rutile (titanium dioxide), interstitial Ni atom by DD-RSH-CAM -> distance from the Ni atom to its nearest neighbour, O (charge +4) 1.80 Å, distance from the Ni atom to its nearest neighbour, O (charge +3) 1.77 Å, distance from the Ni atom to its nearest neighbour, O (charge +2) 1.89 Å, distance from the Ni atom to its nearest neighbour, O (charge 0) 1.88 Å
tetragonal lead titanate (P4mm), Pb-site Ni by DD-RSH-CAM (remark: this charge state isn't settled) -> distance from the Ni atom to its nearest neighbour, O (charge 0) 1.95 Å, displacement of the Ni atom from the lattice site (charge 0) 1.02 Å, distance from the Ni atom to its nearest neighbour, O (charge -2) 1.94 Å, displacement of the Ni atom from the lattice site (charge -2) 1.07 Å
cubic strontium titanate, Sr-site Ni by r²SCAN (remark: this charge state isn't settled) -> distance from the Ni atom to its nearest neighbour, O (charge 0) 1.87 Å, displacement of the Ni atom from the lattice site (charge 0) 1.51 Å
t-zirconia, Zr-site Ni by HSE -> distance from the Ni atom to its nearest neighbour, O (charge -4) 1.95 Å, displacement of the Ni atom from the lattice site (charge -4) 1.13 Å
sinoite (disilicon dinitride oxide), Si-site Ni by HSE -> distance from the Ni atom to its nearest neighbour, O (charge -2) 1.87 Å, displacement of the Ni atom from the lattice site (charge -2) 0.20 Å